[DFT-HSE06] trigonal LaPtSbO₆ (P312): ΔEf = -1.8 eV/atom
[r2SCAN+rVV10] cubic titanium cobalt iridium arsenide Ti₄Co₃IrAs₄ (P4̄3m) (remark: doubtful: it includes the strain energy of another functional's geometry): ΔEf = -0.9 eV/atom
[rSCAN] monoclinic VMoSiGe₃ (Cm) (remark: doubtful: it includes the strain energy of another functional's geometry): ΔEf = -0.2 eV/atom
[DFT (LDA)] monoclinic Ta₂ZnBr₂Cl₄ (C2/m) (remark: doubtful: it includes the strain energy of another functional's geometry): ΔEf = -1.2 eV/atom
[MACE-MPA-0 (machine-learned potential)] monoclinic magnesium zinc telluride Mg₃ZnTe₄ (Cm): ΔEf = -0.8 eV/atom
[AM05] monoclinic copper zinc gallium sulfide Cu₂ZnGa₂S₅ (Cm) (remark: doubtful: it includes the strain energy of another functional's geometry): ΔEf = -0.5 eV/atom
[SevenNet-0 (machine-learned potential)] SrCuSeF (P4/nmm): ΔEf = -2.0 eV/atom
[DFT-r2SCAN] orthorhombic Pt₃ZnPb₂ intermetallic (Cmcm): ΔEf = -0.3 eV/atom
[BEEF-vdW] rhombohedral scandium indium selenide ScIn₂Se₄ (R3̄m): ΔEf = -0.9 eV/atom
[SCAN+rVV10] tetragonal MgTi intermetallic (P4/nmm) (remark: doubtful: it includes the strain energy of another functional's geometry): ΔEf = 0.0 eV/atom
[DFT-HSE06] orthorhombic hafnium nickel carbide Hf₂NiC (Cmcm) (remark: doubtful: it includes the strain energy of another functional's geometry): ΔEf = -0.7 eV/atom
[MACE-MPA-0 (machine-learned potential)] monoclinic HfLiAu₃Hg intermetallic (Cm): ΔEf = -0.3 eV/atom